- Si3Ge (P-4m2) with B on 2.08% of the Ge sites (2.5×10²⁰ cm⁻³), ordered alloy, periodic array of neutral dopants, at the undoped r2SCAN lattice, no spin-orbit coupling: DFT-r2SCAN (remark: the same calculation in HSE06 missed its lab check) rigid-band m*_opt of the dopant-free host at matched hole concentration 0.317 m_e, unscreened plasma energy of the undoped host in the rigid-band approximation at the same hole concentration 1.05 eV
- wurtzite GaN with La on 8.33% of the cation sites, (0001) film at +2% biaxial strain, one quasi-random Ga44La4N48 cell, single domain: DFT (LDA) (remark: not checked against measurements) piezoelectric coefficient e33 1.24 C/m², piezoelectric coefficient e31 -0.34 C/m², piezoelectric coefficient e15 -0.27 C/m², e31,f piezoelectric coefficient of a substrate-clamped film -0.72 C/m²
- wurtzite CoO(0001) with 5.7 bridging OH per nm² (a model of cobalt's native oxide), butanethiol adsorbed, 1.40 nm² cell: transition-state theory on HSE06-D3(BJ)//r2SCAN+rVV10 (remark: not checked against measurements; includes a rearrangement of the surface) Arrhenius E_des for intact molecular desorption at 250 °C 0.94 eV, log10[k_des,mol (s⁻¹)] at 150 °C 6.3, log10[k_des,mol (s⁻¹)] at 250 °C 8.4, log10[k_des,mol (s⁻¹)] at 350 °C 9.9, log10[k_des,mol (s⁻¹)] at 450 °C 10.9
- bcc Mo, diffusion of the Ti_Mo-V_Mo complex, path: the lowest for long-range travel: DFT-r2SCAN (remark: a rival form or path lies close; the same calculation in PBEsol missed its lab check) migration volume (positive if pressure raises the barrier) 0.5 Å³, dE_m/dε for in-plane biaxial strain, (110) plane (ε > 0 in tension, min. over orientations) -59 meV/%, highest slope of migration energy vs. tensile biaxial strain in the (110) plane among hop orientations 36 meV/%, minimum strain derivative of the migration barrier over orientations, uniaxial stress along [100] (tensile strain positive) -7 meV/%, largest (most positive) strain coefficient of the migration energy among orientations, under uniaxial tension along [100] 0 meV/%
- diamond-cubic Ge in Fd-3m, P on Ge's site next to interstitial F, at the measured lattice, charge 0, atom: F with 4 Ge at 2.06 to 2.52 Å, part of the defect: DFT-r2SCAN ground-state Bader charge of F -0.83 e
- the reaction AlCl4* → AlCl3* + Cl* on Al/Rh-terminated RhAl(110): r2SCAN+rVV10//rev-vdW-DF2 (remark: the same calculation in rev-vdW-DF2 missed its lab check) Ea from the adsorbed reactant 0.55 eV
- the gas-phase reaction Sn(NEtMe)2 → Sn(NEtMe) + NEtMe: r2SCAN-D4//PBE0-D3(BJ) (remark: not checked against measurements) bond dissociation enthalpy at 298 K 230.0 kJ mol⁻¹
- amorphous mixed oxide of indium, gallium and zinc in the atomic proportions 4:2:3, In atom (bonded to 5 O; 3.21 Å from the defect) at an O vacancy holding one H (charge +1; as H on metal; the missing O was bonded to 1 In, 1 Ga and 1 Zn; nearest metals Ga at 2.0 Å, Zn at 2.0 Å, In at 2.2 Å, In at 3.2 Å and In at 3.3 Å): LAK on r2SCAN geometries (remark: such values missed their lab check, which had only other elements; a learned potential made the glass; includes a lasting rearrangement of the glass) ¹¹⁵In quadrupolar coupling constant C_Q -151 MHz
- short-circuited Mo(110)/Hf0.5Zr0.5O2(001)/Mo(110) capacitor with a polar Pca2_1 film, 8 cation planes thick, ordered alloy, bcc Mo strained to fit the film, abrupt single-domain model, polarization counted from cubic fluorite, with 1/2 O removed and 1/2 F added for each outermost cation at its top interface, at the top electrode: PBEsol on r2SCAN+rVV10 geometries (remark: the same calculation in r2SCAN+rVV10 missed its lab check; includes any change in the interface's bonding) electron barrier change ΔΦn upon polarization switching (away from the electrode minus toward it) 0.05 eV
- α-cristobalite SiO2(101) surface with 4.9 single silanol groups per nm², N atom (in C6H20GeHfN3O3; bonded to 2 C and Hf; one of 3 alike) of the adsorbed product of the step Ge-O-H* + Hf(NMe2)4 → Ge-O-Hf(NMe2)3* + HNMe2 (earlier: GeCl4 binds at O-H and loses Cl as HCl, then H2O replaces the grafted group's Cl with OH, releasing HCl (three times)), surface coverage 0.61 nm⁻²: r2SCAN+rVV10 (remark: the product may have lower forms) nitrogen–carbon bond length 1.45 Å, nitrogen–hafnium bond length 2.04 Å, vertical position with respect to the top non-H surface atom prior to adsorption 2.7 Å
- the gas-phase dissociative ionization e⁻ + Ga(CF3)2 → Ga(CF3)⁺ + CF3 + 2 e⁻: ωB97M-V//ωB97X-D3(BJ) (remark: not checked against measurements) thermochemical reaction threshold ΔE(0 K) 9.65 eV
- a free-standing (101) film of 8 cation layers cut from polar orthorhombic (Pca21) HfO2, polar axis c, with 1 × (Cl⁻ added on the positive face and H⁺ added on the negative face) per 36 Å² cell: r2SCAN+rVV10 (remark: not checked against measurements) interplanar spacing of cation planes 7 and 8, indexed from the surface the polarization points toward 1.614 Å
- gaseous InH3(AsH3), name: (arsine)trihydridoindium: r2SCAN-D4//ωB97X-D3(BJ) (remark: not checked against measurements) vertical ionization energy 9.54 eV, IP_ad (cation is a complex of weakly interacting fragments) 7.33 eV, adiabatic EA 0.53 eV, VDE of the anion 1.41 eV
- gas-phase dissociative electron attachment e⁻ + MoCl3(NCMe)2 → MoCl3(NCMe)⁻ + MeCN, NCMe: acetonitrile: ωB97M-V//ωB97X-D3(BJ) (remark: not checked against measurements) thermochemical reaction threshold ΔE(0 K) -1.23 eV
- Sc + Sc system (two neutral atoms in free space), lowest electronic state found, unrestricted calculation: scalar-relativistic r2SCAN number of excess majority-spin electrons at a distance of 1.2 Å 4, number of excess majority-spin electrons at a distance of 1.3 Å 4, number of excess majority-spin electrons at a distance of 1.4 Å 4, number of excess majority-spin electrons at a distance of 1.5 Å 4, number of excess majority-spin electrons at a distance of 1.6 Å 4, number of excess majority-spin electrons at a distance of 1.8 Å 0.00
- aqueous cleavage of the Al-F bond of AlF2(H2O)3-F by F⁻, 3 extra explicit H2O, [etchant] = 1 M, incoming ligand coordinates to the metal first: ωB97M-V/C-PCM//B3LYP-D4 (remark: this method missed its lab check; the change with temperature is unreliable; ωB97M-V's barriers on metals are below measured ones) lg(k/s⁻¹) per bond from Eyring theory at 80 °C and c(etchant) = 1 mol/L 5.9